{"formula": "Ni2TmGe2", "sg": "I4/mmm, no. 139", "xc": "r2SCAN", "B0 [GPa]": 135}
{"formula": "TaFe2Ge", "sg": "Fm-3m, no. 225", "xc": "r2SCAN", "maximum magnetic moment on an individual atom [μ_B]": 1.60, "saturation magnetization [T]": 0.00, "absolute spin polarisation at the Fermi level [%]": 0.00, "E(lowest non-FM order) − E(FM) [meV per magnetic atom]": -143}
{"formula": "SnPbPd", "sg": "Cmce, no. 64", "case": "(311) facet", "xc": "r2SCAN", "WF [eV]": 4.14}
{"formula": "NaNi3O6", "sg": "C2/m", "xc": "r²SCAN+U", "computed band gap Eg [eV]": 0.87}